DFT results

Within r2SCAN+rVV10, CHKN4O (P2_1/c) is found to have an energy spacing of the two uppermost valence bands of 0.00 eV.
Ba2YAlSe5 (P-1) was studied in r2SCAN+rVV10, where its energy spacing of the two uppermost valence bands equals 0.07 eV.
Within r2SCAN+rVV10, C12H11N3OS (P-1) is found to have an energy spacing of the two uppermost valence bands of 0.21 eV.
silica (P2/c) was studied in r²SCAN, where its energy spacing of the two uppermost valence bands equals 0.00 eV.
Rb2KMg3H9 (R-3m) was studied in r²SCAN, where its energy spacing of the two uppermost valence bands equals 0.49 eV.
Within r2SCAN+rVV10, RbKHgCl4 (P21/m) is found to have an energy spacing of the two uppermost valence bands of 0.00 eV.
ScAs3S6 (P2_1/m) was studied in r2SCAN+rVV10, where its energy spacing of the two uppermost valence bands equals 0.47 eV.
Within r2SCAN+rVV10, C16H15N3OS (P-1) is found to have an energy spacing of the two uppermost valence bands of 0.00 eV.
Within r2SCAN+rVV10, Ca2AgScTe4 (P2/m) is found to have an energy spacing of the two uppermost valence bands of 0.28 eV.
C2H3ClCu2N4S (C2/c) was studied in r2SCAN+rVV10, where its energy spacing of the two uppermost valence bands equals 0.00 eV.
Within r2SCAN+rVV10, TlPbI3 (Cmcm) is found to have an energy spacing of the two uppermost valence bands of 0.10 eV.
Within r2SCAN+rVV10, Ba2CdTe3 (Pnma) is found to have an energy spacing of the two uppermost valence bands of 0.00 eV.